Q: What does LC-ωPBE give for a threefold-coordinated Si atom with one dangling bond and three Si neighbours, near the interface between SiO2 and Si(001) (model no. 3) (0.8 Å into the Si from interface 2, total charge 0, reaction: Si• + NH3 → Si-NH2 + H) (remark: one path at one site in one model; the bonds that change differ from those named; the released atom ends up bonded, not free; not checked against measurements)?
A: The apparent activation energy relative to the separated neutral dangling bond and gas-phase NH3 is 1.65 eV.